Calculated properties

crystal & space group & method & result \\
\hline
Ag1 Cu1 Sn1 Te4 Zn1 & I-4, #82 & hybrid DFT (HSE06) & theoretical band gap 0.4 eV \\
silver bismuth fluoride Ag2BiF5 & Pnma, #62 & DFT (r2SCAN) & energy above hull 21 meV/atom; cohesive energy 3.42 eV/atom; density 7.56 g/cm³; formation energy with spin-orbit coupling -1.793 eV/atom \\